{"compound": "hydroxylated (-111) face of monoclinic-phase HfO2 bearing 2.3 terminal and 2.3 bridging OH groups per square nanometer", "system": "reacted B2H6 (rearranged), coverage 0.76 per nm²", "method": "r2SCAN on r2SCAN+rVV10 geometries", "remark": "other products may be lower", "shift of the vacuum level by the adsorbate (relative to the adsorbate-free surface) [eV]": 0.19}
{"compound": "beta-trisilicon tetranitride", "system": "osmium on the silicon site, net spin 2 μB at charge -4 and 1 μB at charge -5, in a metastable form at charge -4", "method": "DD-r2SCAN", "remark": "one charge is never the lowest (negative U); an unsure charge correction", "transition level above valence band (-4/-5) [eV]": 4.79, "transition level below conduction band (-4/-5) [eV]": 2.16}